Simulation summary

| Compound | Case | Functional | Remark | Solution energy (taking up bixbyite In2O3 and giving off monoclinic HfO2) [eV per In] |
|---|---|---|---|---|
| unsupported (-111) nanosheet comprising 6 cationic layers of m-HfO2 (P21/c) | bare slab, 2 In_Hf + 1 V_O per 44 Å² cell, In in the middle layers | one-shot HSE06 on r2SCAN+rVV10 orbitals and geometries | not checked against measurements | 1.011 |